| Crystal | Symmetry | Case | Functional | Result |
|---|---|---|---|---|
| NiAuIn | Imma, #74 | +0.8% [010] uniaxial strain | r²SCAN | unit-cell parameter a 5.534 Å; unit-cell edge length b 6.698 Å; c-axis length 5.955 Å; mass density 11.15 g cm⁻³; average nearest-neighbour interatomic distance 2.633 Å; shortest Au nearest-neighbour distance 2.633 Å |
| VPt4Se8Te2 | P3m1, #156 | - | rVV10 | unit-cell parameter a 3.837 Å; c-axis length 26.87 Å; mass density 8.328 g cm⁻³; average nearest-neighbour interatomic distance 2.597 Å |
| FeCo5Ga6 | Immm | - | r²SCAN | unit-cell parameter a 4.021 Å; unit-cell edge length b 5.698 Å; c-axis length 12.06 Å; mass density 9.239 g cm⁻³; average nearest-neighbour interatomic distance 2.456 Å |
| BaPd2AsSb | I4/mmm, #139 | - | r²SCAN | unit-cell parameter a 4.666 Å; c-axis length 21.20 Å; mass density 7.872 g cm⁻³; average nearest-neighbour interatomic distance 2.816 Å; shortest Sb nearest-neighbour distance 2.769 Å; maximum distance from Sb to its first-shell neighbors 2.985 Å |